Computed values

r2SCAN+rVV10 run on Sb4O5Br2 [P21/c] finished: density = 5.34 g/cm³, energy above competing phases = -7 meV/atom, cohesive energy = 3.88 eV/atom
HSE06 run on Ag2MgGeS4 [Pc] finished: computed band gap = 2.60 eV
r2SCAN+rVV10 run on KYTe2 [R-3m], (10-17) surface finished: surface energy = 0.46 J/m²
r2SCAN run on Ga4GeSb2Te [I-4] finished: computed least direct gap = 0.55 eV
an index that was given by hand run on Mn2Ir [Cmcm], gap: HSE06 (remark: with an index that was given by hand) finished: mask's difference in best focus between two pitches = 9.8 nm, thickness for an optical density of 3 at 193 nm = 58 nm, contrast of the mask's dense lines = 93.9 %, film's refractive index n at 193 nm = 1.33, film's extinction coefficient k at 193 nm = 1.89
r2SCAN+rVV10 run on La5Sb4S [I4/m] finished: net moment = 0.00 μB per atom
Boltzmann equation in r2SCAN run on HfO2 [Pbcn], temperature: 300 finished: mean lattice thermal conductivity in r2SCAN at 300 K = 13.27 W/(m K), lattice thermal conductivity in its worst direction at 300 K by the Boltzmann equation in r2SCAN = 9.66 W/(m K), ratio of the best direction's lattice thermal conductivity to the worst's at 300 K by the Boltzmann equation in r2SCAN = 1.57, mean width of the phonons, as a share of their frequency, at 300 K by the Boltzmann equation in r2SCAN = 1.34 %, share of the lattice thermal conductivity that is tunnelling between modes at 300 K by the Boltzmann equation in r2SCAN = 2.43 % [experimental value: HfO2 (phase not stated): thermal conductivity = 1.14 W/(m K) (298 to 698 K)]
r2SCAN run on Ag6Pb3ZnFe2S12 [I-4] (remark: without scattering by electrons or spins; metallic, and in good metals electrons carry most of the heat; the lattice part leaves out scattering by electrons, so may be too high) finished: lattice thermal conductivity along a at 300 K by the Boltzmann equation in r2SCAN = 0.74 W/(m K), lattice thermal conductivity along b at 300 K by the Boltzmann equation in r2SCAN = 0.74 W/(m K), lattice thermal conductivity along c at 300 K by the Boltzmann equation in r2SCAN = 0.62 W/(m K), mean lattice thermal conductivity with one isotope of each element at 300 K by the Boltzmann equation in r2SCAN = 0.70 W/(m K), lattice thermal conductivity in its best direction at 300 K by the Boltzmann equation in r2SCAN = 0.74 W/(m K)